When Co6BGa2 (space group P-62m) is calculated with PBEsol+DMFT, the calculated bandgap is 0.00 eV.
When C7H10O5 (space group P2_1) (at 1 GPa) is calculated with DD-RSH-CAM, the calculated bandgap is 9.47 eV.
We ran HSE06 on Ag3NO3Se (space group R3c) and found that its calculated bandgap is 1.78 eV.
When ordered Ba0.5Ca0.5Te (space group P4/mmm) is calculated with vdW-DF-C09, the calculated bandgap is 1.77 eV.
When GaNi2Co (space group P4/mmm) is calculated with MS-B86bl, the calculated bandgap is 0.00 eV.
When AlIn5P4Sb2 (space group Pmm2) is calculated with PBEsol0, the calculated bandgap is 1.32 eV.
We ran HSE06 on Zn2CaAs2 (space group P4/nmm) (on the lattice of CaCu2As2) and found that its calculated bandgap is 0.00 eV.
When NaRbLa2O4 (space group P-6m2) is calculated with LDA (VWN), the calculated bandgap is 3.44 eV.
We ran r²SCAN on IrSbTe (space group P213) (+2% biaxial strain in the (111) plane) and found that its calculated bandgap is 0.80 eV.
When KRbH2S2O6 (space group P1) is calculated with HSE06, the calculated bandgap is 6.43 eV.
When Sn4Ge2S3Te3 (space group P3m1) is calculated with HSE06 (remark: doubtful: the gap is so narrow that the bands may be crossed or inverted), the calculated bandgap is 0.11 eV.
We ran HSE06 on BaAu2Si (space group P63/mmc) and found that its calculated bandgap is 0.00 eV.